Computed values

NaCuHf2Se5 in P21/m, Mg substituting for Cu, 1 out of 4 by GGA-PBEsol => ΔE_sub -0.47 eV
LaCoH6 in R-3m by GGA-PBEsol => a-axis length 4.494 angstrom, lattice constant c 11.02 angstrom
La2Pt3Zn4In in P-4m2, neutral La interstitial, 30-atom cell by GGA-PBEsol => DOS near E_F (about ±0.4 eV) 0.543 states/eV per atom
Sc2ZrO in Cmmm, (100) surface, 4.8 Å film by r2SCAN+D3(BJ)-ATM => surface energy γ 1.45 J m⁻²
Ni3Sb in Pm-3n, neutral O interstitial, 32-atom cell by r2SCAN+rVV10 (remark: doubtful: the average over energy may be far from the value at the Fermi level itself, and can even change the other way) => DOS near E_F (about ±0.4 eV) 0.869 states/eV per atom
D022 NbPd3 in I4/mmm by optB88-vdW => DOS near E_F (about ±0.4 eV) 0.528 states/eV per atom
TiMo2NbS8 in Imm2, neutral Mo vacancy, 24-atom cell by HSE06+D3(BJ) => maximum site-projected spin moment 0.446 Bohr magnetons
KAgSe in P4/nmm, Au substituting for Ag, 1 out of 8 by r2SCAN meta-GGA => calculated largest spacing between adjacent energy levels near the Fermi level 1.271 eV, calculated occupied-unoccupied gap 1.271 eV
BiAsS3(010) in Pnma, 7.5 Å thin film by DFT-LDA => VBM depth below vacuum 5.06 eV
Mn5B2Ga in I4/mcm by r2SCAN meta-GGA => a-axis length 5.643 angstrom, lattice constant c 10.88 angstrom, mass density 7.016 g/cc, avg. NN distance r_NN 2.155 angstrom, average nearest-neighbor distance around Ga (CN = 10) 2.516 angstrom
In2TeSe in P-3m1, sheet, 2 layers by rev-vdW-DF2 => conduction-band effective mass 0.12 m_0
Sr5Ga2 in C2/c, (001) surface, 8.1 Å film by DFT-LDA => work function φ 1.89 eV
MgPb3SnS5 in Cm, neutral Mg interstitial, 30-atom host supercell, chemical potentials taken from the elemental phases by GGA-PBEsol => formation energy 0.49 eV
ZrTaSe2Te2 in P-3m1 by r2SCAN+D3(BJ) => a-axis length 3.735 angstrom, lattice constant c 12.98 angstrom
PtPdTeSe3 in Pc, (010) surface, 6.0 Å film by GGA-PBEsol => work function φ 4.59 eV
LaAuSTe in Pbcm by r2SCAN+D3(BJ) => calculated largest spacing between adjacent energy levels near the Fermi level 0.846 eV, calculated occupied-unoccupied gap 0.846 eV
Li2HCl in R-3m, (11-20) surface, 15.0 Å film by HSE06@PBE => calculated direct band gap 4.836 eV
YNiSi in I41md, neutral Ni vacancy, 30-atom host supercell, chemical potentials taken from the elemental phases by GGA-PBEsol => formation energy 1.76 eV
Ag6GeSO8 in I41/amd, W substituting for Ag (5-fold site), 1 out of 12 by PBEsol+SOC => net μ_spin per cell 0.966 Bohr magnetons, maximum site-projected spin moment 0.444 Bohr magnetons, magnitude of the largest atomic orbital magnetic moment 0.016 Bohr magnetons
La2IrGe3 in Fmmm, Fe substituting for Ir, 1 out of 4 by r2SCAN meta-GGA => a-axis length 8.572 angstrom, lattice parameter b 8.740 angstrom, lattice constant c 14.76 angstrom, mean dopant–neighbour distance over the 3 closest atoms 2.369 angstrom, volume change per atom 0.052 %
VTc in Pm-3m by vdW-DF3-opt2 => DOS near E_F (about ±0.4 eV) 0.588 states/eV per atom
Ta2MoFe(110) in Fm-3m, 8.8 Å thin film by PET-OMat-S (machine-learned potential) => surface energy γ 2.60 J m⁻²
Hg3S2Se in Cc, Ga substituting for Hg (site 1 of 3), 1 out of 18 by HSE06 hybrid DFT => calculated occupied-unoccupied gap 0.000 eV
MoN in P3m1, W substituting for Mo, 1 out of 18 by HSE06 hybrid DFT => DOS near E_F (about ±0.4 eV) 0.463 states/eV per atom